Formula	Symmetry	Case	Theory	Result
Al5CoMn	P4/mmm	(0 0 1) surface plane, slab: large	r²SCAN	adsorption energy of Cl by r2SCAN -1.86 eV
MnNiCa3O6	R-3c	(11-20) surface plane	r²SCAN	adsorption energy of Cl by r2SCAN -0.81 eV
DyNi3As2	C2/m	(11-3) surface, slab: large	r²SCAN	adsorption energy of Cl by r2SCAN -2.00 eV; adsorption energy of OH by r2SCAN -1.20 eV; adsorption energy of Cl less that of OH by r2SCAN -0.792 eV
FeCoAl2	P4/mmm	(111) surface, slab: large	r²SCAN	adsorption energy of Cl by r2SCAN -1.349 eV
In3Au4Li2	C2/m	(0 0 1) surface plane, slab: large	r²SCAN	adsorption energy of Cl by r2SCAN -1.23 eV
Pb8Mn11	Pnma	(0 0 1) surface plane	r²SCAN	adsorption energy of Cl by r2SCAN -1.90 eV
cubic SnMg2	-	(1 1 1) surface plane	r²SCAN	adsorption energy of Cl by r2SCAN -1.25 eV
Y2Zn17	R-3m	(0001) surface, slab: large	r²SCAN	adsorption energy of Cl by r2SCAN -1.94 eV; adsorption energy of OH by r2SCAN -1.40 eV; adsorption energy of Cl less that of OH by r2SCAN -0.54 eV